First-principles data

1. monoclinic InGaZnO4 (P2/m), N replacing O adjacent to Sn replacing In, with its cations ordered, on the In site with 6 O neighbours at a mean 2.19 Å and the O site with 1 Ga + 3 In neighbours at a mean 2.15 Å, net spin 1 μB at charge +3 and 2 μB at charge +2, in a metastable form at charge +2: r2SCAN (remark: it has rearranged away from the named sites; one charge is never the lowest (negative U); the pair isn't bound at some charges; this method missed its lab check) transition level above valence band (+3/+2) 1.67 eV, transition level below conduction band (+3/+2) 0.12 eV
2. cubic BN (100) (F-43m), 18.0 Å slab, relaxed in the 1×1 cell, cut between atomic planes 0.90 Å apart, with B outermost on one side and N on the other, on the side cut with N outermost, for the B atom 0.75 Å below the outermost atom: r2SCAN (remark: may depend on the slab's thickness) outward displacement from the bulk site 0.04 Å, lateral displacement from the bulk site 0.00 Å, Bader charge 2.25 e, shortest B-N distance 1.486 Å, atomic magnetic moment 0.02 μB
3. α-cristobalite SiO2(101) with 4.9 single silanols per nm², band of the Si-O stretch of OH bonded to Si (mixed with the bend of OH bonded to Si; motion of the slab's own bonds; 5 modes per cell) at the reacting site after the step Hf-O-H* + AlMe3 → Hf-O-AlMe2* + CH4 (earlier: HfCl4 binds at O-H and loses Cl as HCl, then H2O replaces the grafted group's Cl with OH, releasing HCl (three times)), 1.6 nm² cell: PBEsol (remark: such values missed their lab check in r2SCAN+rVV10; the product may have lower forms) harmonic wavenumber (intensity-weighted mean) 927 cm-1
4. cubic RuTi (Pm-3m), vacancy-mediated Ge diffusion, on Ru's site, paired with a vacancy of Ru: optB86b-vdW on r²SCAN geometries (remark: not checked against measurements) solute-vacancy binding energy (positive if they attract) 0.21 eV
5. aqueous protolytic equilibrium [Co(C2H4NO2)(H2O)4]²⁺ ⇄ [Co(C2H4NO2)(OH)(H2O)3]⁺ + H⁺, ligand, in any protonation state: glycinate: ωB97M-V/SMD//B3LYP-D4 with no outer waters and a literature proton hydration energy (remark: this method missed its lab check; the method's mean absolute error on like measurements is 4.1 log units) pKa at 25 °C -1.4, standard Gibbs energy of reaction at 25 °C -8.1 kJ/mol
6. the reaction CH3CCHC* → CH2CCHC* + H* on Rh(100): r²SCAN+rVV10//rev-vdW-DF2 (remark: not checked against measurements) reaction energy (each species adsorbed separately) -0.29 eV
7. non-crystalline In–Ga–Zn oxide with [In]:[Ga]:[Zn] = 5:1:6, O atom (bonded to 2 In and 2 Zn; to 2 In and 1 Zn without the defect; 2.60 Å from the defect) at interstitial H (charge +1; as a hydroxyl; nearest metals Zn at 2.2 Å, In at 2.5 Å, Zn at 2.5 Å, In at 2.5 Å and In at 2.6 Å): r2SCAN (remark: such values missed their lab check; a learned potential made the glass) quadrupole coupling C_Q of ¹⁷O -2.39 MHz, field-gradient asymmetry η 0.32
8. amorphous In-Ga-Zn oxide (In:Ga:Zn = 2:1:1), O atom (bonded to 1 In and 2 Zn; 3.15 Å from the defect) at an O vacancy holding one H (charge -1; as H on metal; the missing O was bonded to 1 Ga and 2 Zn; nearest metals Zn at 1.6 Å, Ga at 1.6 Å, Zn at 2.6 Å, Zn at 2.7 Å and Zn at 3.4 Å): r2SCAN (remark: such values missed their lab check; a learned potential made the glass; it may ionize in a larger cell; metals trap two of the electrons, and in HSE06 such forms are almost never as stable as charge +1) quadrupole coupling C_Q of ¹⁷O 3.93 MHz, field-gradient asymmetry η 0.46
9. non-crystalline Ru54Al36C10, melt-quenched, atoms at rest: LDA + Kubo-Greenwood on PBEsol geometries (remark: the same calculation in r2SCAN missed its lab check on glasses; a learned potential made the glass) residual resistivity 199 μΩ cm
10. non-crystalline In–Ga–Zn oxide with [In]:[Ga]:[Zn] = 1:4:1, O atom (bonded to 3 Ga; 2.73 Å from the defect) at an O vacancy (charge 0; the missing O was bonded to 3 Ga; nearest metals Ga at 1.4 Å, Ga at 1.7 Å, Ga at 2.0 Å, Ga at 3.3 Å and Ga at 3.7 Å): r2SCAN (remark: such values missed their lab check; a learned potential made the glass; includes a lasting rearrangement of the glass) quadrupole coupling C_Q of ¹⁷O 7.06 MHz, field-gradient asymmetry η 0.24
11. hydroxylated monoclinic ZrO2(-111), with 4.5 bridging OH per nm², reaction O-H* + (O)2Zr(NEtMe)2* → (O)3Zr(NEtMe)* + HNEtMe (later ligand exchange; following O-H* + Zr(NEtMe)4 → O-Zr(NEtMe)3* + HNEtMe and then O-H* + O-Zr(NEtMe)3* → (O)2Zr(NEtMe)2* + HNEtMe; the grafted Zr is bonded to four O of the surface), 1.33 nm² cell: rev-vdW-DF2//r²SCAN+rVV10 (remark: not checked against measurements; may be largely strain) desorption energy of the gaseous product 1.43 eV
12. HCHO adsorbate on Ru(0001) with a preadsorbed chd density of 1.9 nm⁻², 1.59 nm² cell, chd: 1,3-cyclohexadiene: rev-vdW-DF2 shortest bond from adsorbate C to surface Ru 2.14 Å, shortest bond from adsorbate O to surface Ru 2.15 Å, longest C-H bond length within the adsorbate 1.11 Å, C-O bond length within the adsorbate 1.42 Å
13. amorphous gallium zinc oxide with an atomic Ga:Zn ratio of 1:2, O atom (bonded to 1 Ga and 2 Zn; 3.15 Å from the defect) at interstitial H (charge -1; as H on metal; nearest metals Zn at 1.7 Å, Ga at 1.8 Å, Ga at 2.7 Å, Zn at 2.8 Å and Zn at 3.0 Å): r2SCAN (remark: not checked against measurements; a learned potential made the glass; usually not the lowest form at this charge; includes a lasting rearrangement of the glass; without the cell's charged background, about 0.2 eV higher per unit of positive charge; with the core hole its sign may differ) initial-state O 1s binding-energy shift (relative to its element's mean in the defect-free film) -0.21 eV, initial-state O 1s binding-energy shift (relative to the same atom without the defect) 0.14 eV
14. Mo(110), with half a layer of O in threefold hollows (2×1), C atom (in C12H10Co2O6; bonded to O and Co; one of 5 alike) of reacted dicobalt hexacarbonyl tert-butylacetylene (rearranged), coverage 0.55 per nm²: RPBE ΔSCF on r²SCAN+rVV10 geometries (remark: not checked against measurements; other products may be lower) core-level C 1s binding-energy shift (relative to C bonded to O and Co in gaseous CCTBA, a mean over 6 such atoms, after adding the adsorbate-free surface's work function) -1.48 eV
15. B1 CaO with 8 substitutional Ba on the Ca sublattice per 16-formula-unit supercell, one quasi-random cell, stress-free, space group P1, pseudocubic axes a ≤ b ≤ c, single domain at 0 K and fixed strain: LDA (remark: the same calculation in r2SCAN+rVV10 missed its lab check) mean static permittivity 24.2, static permittivity along a 24.1, static permittivity along b 29.4, static permittivity along c 19.2
16. cubic Ni3Si (Pm-3m), Na replacing Si: RPBE on r²SCAN geometries (remark: not checked against measurements) solution energy (against bulk Na and bulk Si) 3.88 eV